DFT results

Crystal & Space group & Case & Theory & Remark & Result \\
\hline
In2Cd2AgNaS6 & Pm, #6 & 1/1 superlattice & DFT (PBEsol) & - & ΔEf -0.61 eV per atom \\
Ag2GeSTe2 & Cmc2_1, #36 & - & B3LYP & - & computed electronic band gap 0.99 eV \\
CdAlFe6 & Pm-3, #200 & 1/1 superlattice & DFT (PBEsol) & - & net magnetic moment μ 1.64 μB/atom \\
GePoTe & P2_1/m, #11 & - & hybrid DFT (HSE06) & doubtful: it includes the strain energy of another functional's geometry & ΔEf 0.08 eV per atom \\
Sb2S2Te & - & two-dimensional crystal, bilayer, 180° twist, S on top of S & TASK & - & EA 4.40 eV \\
SrCu2O2 & I41/amd & - & vdW-DF-C09 & doubtful: it includes the strain energy of another functional's geometry & ΔEf -1.60 eV per atom \\
Ga2Al2CoFe2 & Fmmm, #69 & 1/1 superlattice & LAK & doubtful: it includes the strain energy of another functional's geometry & ΔEf 0.12 eV per atom \\
Nb2S3 & P2_1/m, #11 & - & r²SCAN+D3(BJ) & - & computed electronic band gap 0.00 eV \\